Simulation summary

[rev-vdW-DF2] ordered Ge0.5Si0.5N [P-6m2, #187]: density ρ = 4.505 g/cm^3, mean nearest-neighbor separation = 1.834 angstrom, a-axis lattice constant = 3.176 angstrom, unit-cell parameter c = 5.432 angstrom, average nearest-neighbor distance at the 3-coordinate Ge site = 1.834 angstrom
[PBE] B2 PdAl [Pm-3m], -0.5% biaxial strain in the (110) plane: density ρ = 7.650 g/cm^3, mean nearest-neighbor separation = 2.651 angstrom, distance from aluminum to the closest atom in its first coordination shell = 2.651 angstrom, maximum distance from Al to its first-shell neighbors = 2.668 angstrom, ε⊥ (normal to the (110) plane) = 0.454 %; vs expt.: unstrained PdAl (cubic, Pm-3m): density 7.812 g/cm³ (phase stable above 1128 K, X-ray)
[PBEsol] defect chalcopyrite zinc gallium sulfide: density ρ = 3.833 g/cm^3, mean nearest-neighbor separation = 2.308 angstrom, a-axis lattice constant = 5.270 angstrom, unit-cell parameter c = 10.39 angstrom, average nearest-neighbor distance at the 4-coordinate Zn site = 2.327 angstrom; vs expt.: density 3.8 g/cm³ (defect chalcopyrite, structure uncertain), a = 5.274, c = 10.44 Å (thiogallate)
[r²SCAN] Nb6CoCu [Pm-3], +1.6% uniaxial strain along [001]: density ρ = 8.556 g/cm^3, mean nearest-neighbor separation = 2.592 angstrom, distance from niobium to the closest atom in its first coordination shell = 2.494 angstrom, maximum distance from Nb to its first-shell neighbors = 3.139 angstrom, average lateral strain = -0.339 %
[PBE] matlockite-type SrFCl [P4/nmm]: density ρ = 3.861 g/cm^3, mean nearest-neighbor separation = 2.719 angstrom, a-axis lattice constant = 4.163 angstrom, unit-cell parameter c = 7.052 angstrom, average nearest-neighbor distance at the 13-coordinate Cl site = 3.311 angstrom; vs expt.: a = 4.129 Å (PbFCl type)
[r²SCAN] ordered Sn0.5Ge0.5C2 [P3m1, #156]: density ρ = 5.822 g/cm^3, mean nearest-neighbor separation = 1.808 angstrom, a-axis lattice constant = 3.186 angstrom, unit-cell parameter c = 7.769 angstrom, average nearest-neighbor distance at the 4-coordinate C site = 1.917 angstrom
[r²SCAN] hexagonal InNi2: density ρ = 9.418 g/cm^3, mean nearest-neighbor separation = 2.508 angstrom, a-axis lattice constant = 4.268 angstrom, unit-cell parameter c = 5.191 angstrom, mean distance between the Ni site and its first-shell neighbors = 2.716 angstrom; vs expt.: a = 4.17, c = 5.12 Å (β, NiAs type)
[PBE] AsGaInSb [Pmm2, #25]: density ρ = 5.303 g/cm^3, mean nearest-neighbor separation = 2.627 angstrom, a-axis lattice constant = 4.360 angstrom, lattice parameter b = 4.392 angstrom, unit-cell parameter c = 6.234 angstrom, average nearest-neighbor distance at the 4-coordinate As site = 2.629 angstrom
[r²SCAN] Li2TiTeO6 [R3]: density ρ = 4.818 g/cm^3, mean nearest-neighbor separation = 1.919 angstrom, a-axis lattice constant = 5.045 angstrom, unit-cell parameter c = 13.38 angstrom, average nearest-neighbor distance at the 6-coordinate Ti site = 1.966 angstrom
[PBEsol] CoO6Sc2Sn [P-6m2, #187]: density ρ = 5.089 g/cm^3, mean nearest-neighbor separation = 2.013 angstrom, a-axis lattice constant = 3.427 angstrom, unit-cell parameter c = 11.66 angstrom, average nearest-neighbor distance at the 5-coordinate Co site = 1.988 angstrom
[PBE+D3(BJ)] ordered ZrS1.75Se0.25 [Pm, #6]: density ρ = 4.112 g/cm^3, mean nearest-neighbor separation = 2.564 angstrom, a-axis lattice constant = 6.321 angstrom, lattice parameter b = 3.651 angstrom, unit-cell parameter c = 11.70 angstrom, conventional unit cell angle β = 90.04 deg
[PBEsol] CoAl2O4 [Fd-3m] (remark: not the ground state): density ρ = 4.430 g/cm^3, average nearest-neighbor distance at the 6-coordinate Al site = 1.918 angstrom; vs expt.: density 4.37 g/cm³ (cubic)
[PBE] CdMgS3Zn [P3m1, #156]: density ρ = 3.581 g/cm^3, mean nearest-neighbor separation = 2.429 angstrom, a-axis lattice constant = 4.018 angstrom, unit-cell parameter c = 19.79 angstrom, average nearest-neighbor distance at the 4-coordinate S site = 2.467 angstrom
[PBE+D3(BJ)] AsBrW [P-3m1, #164]: density ρ = 9.550 g/cm^3, mean nearest-neighbor separation = 2.576 angstrom
[PBEsol] CSi3 [P-4m2, #115]: density ρ = 2.742 g/cm^3, mean nearest-neighbor separation = 2.052 angstrom, a-axis lattice constant = 3.413 angstrom, unit-cell parameter c = 5.007 angstrom, average nearest-neighbor distance at the 4-coordinate C site = 1.978 angstrom
[PBE] Heusler MgNi2In [Fm-3m]: density ρ = 7.180 g/cm^3, mean nearest-neighbor separation = 2.681 angstrom, a-axis lattice constant = 6.191 angstrom, average nearest-neighbor distance at the 8-coordinate Ni site = 2.681 angstrom; vs expt.: a = 6.167 Å (Cu2MnAl type)
[PBEsol] chromium orthoniobate [Cmmm, #65]: density ρ = 5.437 g/cm^3, mean nearest-neighbor separation = 1.967 angstrom, a-axis lattice constant = 6.449 angstrom, lattice parameter b = 6.547 angstrom, unit-cell parameter c = 3.022 angstrom, average nearest-neighbor distance at the 6-coordinate Cr site = 1.965 angstrom
[PBE+D3(BJ)] AsSb3Se3Te3 [R3m, #160]: density ρ = 6.373 g/cm^3, mean nearest-neighbor separation = 2.886 angstrom, a-axis lattice constant = 4.095 angstrom, unit-cell parameter c = 57.06 angstrom, average nearest-neighbor distance at the 6-coordinate As site = 2.917 angstrom
[r²SCAN] CNNbZr [R3m, #160]: density ρ = 7.429 g/cm^3, mean nearest-neighbor separation = 2.249 angstrom, a-axis lattice constant = 3.208 angstrom, unit-cell parameter c = 15.81 angstrom, average nearest-neighbor distance at the 6-coordinate Nb site = 2.248 angstrom
[PBE] As2KMn2 [I4/mmm, #139] (remark: not the ground state): density ρ = 4.776 g/cm^3, mean nearest-neighbor separation = 2.599 angstrom, a-axis lattice constant = 3.858 angstrom, unit-cell parameter c = 13.96 angstrom, average nearest-neighbor distance at the 8-coordinate Mn site = 2.560 angstrom
[PBEsol] MoNiP [P-62m, #189]: density ρ = 8.052 g/cm^3, mean nearest-neighbor separation = 2.418 angstrom, a-axis lattice constant = 6.408 angstrom, unit-cell parameter c = 3.230 angstrom, average nearest-neighbor distance at the 11-coordinate Ni site = 2.648 angstrom; vs expt.: density 8.26 g/cm³ (ordered Fe2P (C22) type, measured density), a = 5.858, c = 3.668 Å (Fe2P type, 298 K, powder X-ray diffraction)
[r²SCAN] CHf3N2 [Cmcm, #63]: density ρ = 13.39 g/cm^3, mean nearest-neighbor separation = 2.264 angstrom, a-axis lattice constant = 4.561 angstrom, lattice parameter b = 13.72 angstrom, unit-cell parameter c = 4.559 angstrom
[PBE] Hg2SSe [R-3m]: density ρ = 9.217 g/cm^3, mean nearest-neighbor separation = 2.829 angstrom, a-axis lattice constant = 4.020 angstrom, unit-cell parameter c = 19.79 angstrom, average nearest-neighbor distance at the 6-coordinate Hg site = 2.847 angstrom
[PBEsol] Pb2TiNbO6 [P4/mmm]: density ρ = 8.554 g/cm^3, mean nearest-neighbor separation = 2.131 angstrom, a-axis lattice constant = 3.984 angstrom, unit-cell parameter c = 7.962 angstrom, average nearest-neighbor distance at the 12-coordinate Pb site = 2.819 angstrom